crystal	space group	case	functional	theoretical band gap [eV]
ScSbO₄	P2₁/c	(001) slab, 10.5-Å-thick slab	HISS	4.8
SrMg4Ga2	Cmmm	(100) surface, 4.5 Å film	r²SCAN+SOC	0.0
NbGe	P2₁3	(001) slab, 7.6-Å-thick slab	HSE	0.0
Sc₃Zn₄Si₂	P6̄2m	(101̄0) slab, 22.2-Å-thick slab	HSE	0.0